1. MgRhZn (#38), (100)-plane biaxial strain: +2%: PET-OMAD-S (machine-learned potential) (remark: without LO-TO splitting) highest phonon wavenumber at q = 0 (without LO–TO splitting) 328 1/cm